First-principles data

crystal	space group	method	remark	magnetic moment [μB/atom]
lithium aluminum fluoride LiAlF4	#30	hybrid DFT (HSE06)	-	0.00
SBr2	#43	r2SCAN+rVV10	-	0.00
thallium telluride TlTe	#225	r2SCAN+rVV10	-	0.00
ScTiSiP	#59	DFT (r2SCAN)	-	0.00
intermetallic Hf2ZrNi9	#166	DFT (r2SCAN)	-	0.00
Mn2BC2	#139	DFT (r2SCAN)	-	0.00
RbFeAs	P4/nmm	r2SCAN+rVV10	-	0.00
intermetallic NaGaPb2	#10	DFT (r2SCAN)	-	0.00
LuTiTaB6	P-6m2	DFT (r2SCAN)	-	0.00
Li4SeO5	#87	DFT (r2SCAN)	-	0.00
copper gold sulfide CuAu3S2	#15	DFT (r2SCAN)	-	0.00
sodium copper iron oxide Na2CuFeO4	#10	r2SCAN+U	-	0.00
AgBe3S4	R3m	r2SCAN+rVV10	the magnetic order is undecided	0.00
lithium vanadium arsenide Li2VAs2	#164	DFT (r2SCAN)	the magnetic order is undecided	0.26
SrSmCuSe3	Cmcm	DFT-PBE	4f moments left out	0.00
K3Sn2I7	I4/mmm	DFT (r2SCAN)	-	0.00
Rb4Sr(O2)3	#143	DFT (r2SCAN)	-	0.00
Nb2Ir2GaSb	I-42d	DFT (r2SCAN)	-	0.00
zinc aluminum titanium nitride ZnAl3TiN5	#186	DFT (r2SCAN)	-	0.00
zirconium chloride ZrCl3	#151	r2SCAN+rVV10	-	0.00
copper tantalum sulfide CuTaS3	#62	DFT-PBE	-	0.00
cesium chromium chloride Cs2CrCl5	#123	r2SCAN+U	-	0.00
intermetallic Ca2Ag6Zn11	#166	DFT (r2SCAN)	-	0.00
chromium vanadium oxide Cr2VO5	#15	DFT (r2SCAN)	-	0.00